Mo₂PtAg (Pmm2) by PBE => formation energy 0.1 eV per atom
rock-salt ScBi by PBE (remark: without LO-TO splitting) => highest zone-center phonon frequency 183 cm⁻¹
AsSb₃SeTe₅ (Cm) by LDA (remark: doubtful: the gap is so narrow that the bands may be crossed or inverted) => calculated smallest direct gap 0.243 eV
TiSi₂O₆ (C2), biaxially strained by +0.75% in the (001) plane by LDA => volume 13 Å³ per atom
stannite Cu₂CdSnS₄, biaxially strained by +2.4% in the (001) plane by SevenNet-l3i5 (machine-learned potential) => energy relative to the unstrained cell 4.606 meV/atom, mean in-plane stress, positive in tension 1.395 GPa
In₂GaAlO₆ (R3), +3% (0001) biaxial strain, out-of-plane dimension fixed by SevenNet-0 (machine-learned potential) => energy relative to the unstrained cell 25.93 meV/atom, mean in-plane stress, positive in tension 11.59 GPa
ScB2N3 (Cm), +0.5% biaxial strain in the (001) plane by LDA => calculated smallest direct gap 0.596 eV
wurtzite ZnS (P6₃mc), starting from the wurtzite structure by PBE => energy relative to the P63mc (form 1) structure 1.42 meV/atom